First-principles data

Ag$_3$CrSe$_4$ [P$\bar{4}$3m] by hybrid DFT (HSE06) => calculated band-gap energy 0.00 eV